Computed values

According to HSE06, self-trapped holes (a peroxide at charge +2) in amorphous InGaZnO4 (cooled at 3 K/ps) (remark: a learned potential made the glass; not checked against measurements, and a related check on crystals missed) has a s.d. across sites at the valence band maximum of the transition energy level ε(+2/0), with the VBM as the energy zero of 0.11 eV.
According to DD-PBE0, self-trapped holes (a peroxide at charge +2) in amorphous In-Ga-Zn oxide (In:Ga:Zn = 5:1:3) (remark: a learned potential made the glass; not checked against measurements, and a related check on crystals missed) has a s.d. across sites at the valence band maximum of the transition energy level ε(+2/0), with the VBM as the energy zero of 0.14 eV.